| Crystal | Symmetry | System | Theory | Remark | Result | experiment |
|---|---|---|---|---|---|---|
| LiAcFeH6 | P3m1 | -1% uniaxial strain along [0001] | GGA-PBEsol | - | mean electron mass 0.84 electron masses | - |
| Ge₃TeSeS₄ | - | nanosheet, at the lattice parameters of Sn₃TeSeS₄ | HSE06@PBE | doubtful | ionization potential 6.56 eV | - |
| AsBiGa$_2$Sn$_4$ | C2 | - | DFT-LDA | - | density of states within about 0.4 eV of the Fermi level 0.153 states/eV per atom | - |
| Pb$_4$SSnTe$_4$ | I4/mmm | - | PET-OMAD-S (machine-learned potential) | - | volume 31.7 Å³ per atom | - |
| Ti3NbCu2 | P4/mmm | +2.4% biaxial strain in the (100) plane, other dimensions held | OFR2 | - | density of states within about 0.2 eV of the Fermi level 1.558 states/eV per atom | - |
| AlInO$_2$ | Cm | - | TM | doubtful: it includes the strain energy of another functional's geometry | energy of formation -1.98 eV per atom | - |
| AlF$_6$Ir | R$\bar{3}$ | - | LC-ωPBE | - | calculated smallest direct gap 10.66 eV | - |
| Au$_2$CdGeTe$_4$ | Pmm2 | - | HSE | - | density of states within about 0.4 eV of the Fermi level 0.178 states/eV per atom | - |
| Pb3MgSe4 | R-3m | +1.5% uniaxial strain along [1-100] | TASK | - | hole mass (harmonic mean over directions) 0.207 m_e | - |
| Bi$_2$O$_6$Pb | P$\bar{3}$1m | - | HSE | - | calculated band gap 1.23 eV | optical gap = 1.92 eV (PbSb2O6 type, diffuse reflectance) |
| BaF$_{12}$Sn$_2$Sr | R$\bar{3}$m | - | PBEsol0 | - | calculated band gap 7.98 eV | - |
| Hf$_2$IrO$_8$Ti | C2/m | -4.5% biaxial (001) strain at constant perpendicular cell length | r²SCAN | - | density of states within about 0.4 eV of the Fermi level 0.234 states/eV per atom; spin polarisation near the Fermi level -71.10 %; largest spin moment on one atom 0.632 μB; energy relative to the unstrained cell 84.77 meV/atom; mean in-plane stress, positive in tension -25.64 GPa | - |